Computed values

isolated slab with 8 metal-atom layers built from bulk ferroelectric Pca21 HfO2 in the (001) orientation, polar axis c, in-plane lattice relaxed, with areas as cut, bare, faces named by its polarization as cut by r²SCAN+rVV10 (remark: not checked against measurements; the film left that phase as it relaxed, and what it became depends on the search) → CN_eff (cation layer 7 from the polarization's positive face) 6.3, CN_eff (cation layer 8 from the polarization's positive face) 4.9
R3m-phase InGaZnO4 doped on the O site at S/(S + O) = 6.25 at.% (3.1×10²¹ S atoms/cm³), crystal with Ga and Zn in separate layers, periodic array of neutral dopants, site beside 1 Ga and 3 Zn, at the undoped r2SCAN lattice, site symmetry 3m, no spin-orbit coupling by r2SCAN meta-GGA (remark: not checked against measurements; another form is close in energy, and other methods may prefer it) → electron–dopant scattering potential (rms matrix element × cell volume) for states 1.12 Å⁻¹ apart and 2.69 eV from the band edge 32 eV Å³
beryllium-doped TiO2 in the rutile phase (1 Be replacing Ti, 1 Be interstitial, 8-f.u. cell), lowest arrangement found, stress-free, space group P1, the ideal rutile cell's axes a ≤ b by DFT-LDA (remark: not checked against measurements; the rutile cell is partly reconstructed) → unit-cell dimension a 4.545 Å, unit-cell edge length b 4.628 Å, c lattice parameter 2.887 Å, formula-unit volume 30.36 Å³, maximum deviation of the cell angles from 90° 0.5 °
WC in P-6m2, Cu on W's site by PBEsol on r²SCAN geometries (remark: not checked against measurements) → E_sol(Cu), μ_Cu = E_bulk(Cu), μ_W = E_bulk(W) 4.66 eV
gaseous tris(dimethylamido)aluminium dimer ([Al(NMe2)3]2), C atom (bonded to 3 H and N; C-N 1.48 Å; one of 4 alike), isolated molecule by r²SCAN ΔSCF on r²SCAN+rVV10 geometries (remark: its lab check passed, but lacked some of these elements) → C 1s binding energy (referenced to the vacuum level, calibrated to one measured line) 291.19 eV, C 1s chemical shift referenced to the carbon atom bonded to 4 H in the free CH4 molecule 0.35 eV, initial-state part of BE(C 1s) − BE(1s of C bonded to 4 H in CH4 gas) 1.40 eV, screening contribution to the C 1s binding energy shift with respect to C bound to 4 H atoms in gaseous CH4 -1.05 eV
gas-phase dissociative electron attachment e⁻ + PH2(NMe2) → PH(NMe2) + H⁻ by B2GP-PLYP-D3(BJ)//ωB97X-D3(BJ) (remark: not checked against measurements) → 0 K thermochemical threshold energy 2.53 eV
(2×1)-O/Mo(110) with 1/2 ML of O at 3-fold sites, reaction Ru(dmbd)(CO)3 → C9H9O3Ru* + H* (by C-H scission, on the surface's metal atoms; Ru(dmbd)(CO)3 = tricarbonyl(2,3-dimethylbutadiene)ruthenium), 1.12 nm² cell by optB88-vdW//r²SCAN+rVV10 (remark: r2SCAN+rVV10 missed its lab check on barriers; includes a rearrangement of the surface) → activation energy E_a referenced to the adsorbed state 1.83 eV
gas-phase ligand exchange Si(CH3)3(N(CH3)2) + Al(CH3)3 → Si(CH3)4 + Al(N(CH3)2)(CH3)2 by ωB97X-D3(BJ) → distance between the Si and N atoms of the reacting bond in the first reactant 1.74 Å, Mayer bond order (MBO) of the reactive Si–N bond in the first reactant 1.07, Hirshfeld atomic charge on silicon in reactant 1 0.41 e, Al–C bond length (reacting bond, second reactant) 1.96 Å, BO_Mayer(Al–C) of the reacting bond in reactant 2 1.05, net atomic charge of Al in the second reactant from Hirshfeld analysis 0.59 e
hydroxylated (0001) face of α-Al2O3 with 5.1 singly coordinated and 5.1 multiply coordinated OH groups per nm², band of the O-H stretch of OH bonded to three Al (7 modes per cell), 1.4 nm² cell by r²SCAN+rVV10 (remark: such values missed their lab check in r2SCAN+rVV10) → intensity-weighted centroid of the harmonic frequencies 3625 1/cm, anharmonicity-corrected wavenumber (Morse model) 3430 1/cm, harmonic frequency with H replaced by D 2638 1/cm
the gas-phase dissociative ionization e⁻ + SO2Br → SOBr + O⁺ + 2 e⁻ by B2GP-PLYP-D3(BJ)//ωB97X-D3(BJ) (remark: not checked against measurements) → 0 K thermochemical threshold energy 17.30 eV
Al2La in Fd-3m, Cl_La by r2SCAN meta-GGA (remark: not checked against measurements) → defect formation energy relative to the lowest-energy Cl site at the Al-rich limit where a native defect becomes spontaneous 0.00 eV, defect formation energy relative to the lowest-energy Cl site at the La-rich limit where a native defect becomes spontaneous 1.68 eV, formation energy relative to the most stable Cl site, at the midpoint of the chemical potential range 0.00 eV
gas-phase reaction BCl2(NCO) → BCl2 + NCO by a collision-limit estimate on PBE0-D3(BJ) (remark: not checked against measurements) → upper limit of log10 k∞ (k∞ in s⁻¹) at 200 °C -41.8, upper limit of log10 k∞ (k∞ in s⁻¹) at 300 °C -31.3, upper limit of log10 k∞ (k∞ in s⁻¹) at 400 °C -23.9